Computed values

| Formula | System | Theory | Remark | Initial-state part of the W 4f7/2 shift (relative to W bonded to 6 F in gaseous WF6) [eV] |
|---|---|---|---|---|
| hydroxylated β-Ga₂O₃(010) surface with 5.8 terminal and 5.8 bridging OH groups per nm² | W atom (in F5W; bonded to 5 F, and to O of the surface) of the adsorbed product of the step O-H* + WF6 → O-WF5* + HF, adsorbed at a surface density of 0.73 × 10¹⁴ per cm² | r2SCAN ΔSCF on r2SCAN+rVV10 geometries | not checked against measurements; the product may have lower forms; less sure for a transition metal in a compound | -1.66 |